Computed values

Within DFT-HSE06, interstitial O in h-BN (P63/mmc) is found to have a shortest O–B separation, defect charge 0 of 1.45 angstrom, a shortest O–B separation, defect charge -1 of 1.51 angstrom and a shortest O–B separation, defect charge -2 of 1.56 angstrom.